Formula	Symmetry	System	Method	Result
K2LiNiF6	Fm-3m, no. 225	-	PBE+U	highest spin magnetic moment among all atomic sites 2.320 μB
Cd3MnS3Se	Amm2, no. 38	under biaxial strain of +2% in the (001) plane	DFT (PBEsol)	highest spin magnetic moment among all atomic sites 4.265 μB; MAE per atom (> 0 for easy axis) -0.002 meV/atom; MAE density (easy axis if positive) -0.015 MJ/m³; orbital moment of the most magnetic element 0.003 μB; strain energy Es 2.690 meV/atom; direction-averaged in-plane stress σip (positive for tension) 0.883 GPa